| crystal | method | remark | relative energy of substitutional Ag, referenced to the most stable Ag state there [eV] | energy of the Ag_Mo–V_Mo pair relative to the most stable Ag state there [eV] |
|---|---|---|---|---|
| bulk diffusion of silver in bcc molybdenum | DFT (PBEsol) | the same calculation in r2SCAN missed its lab check | 0.00 | 2.50 |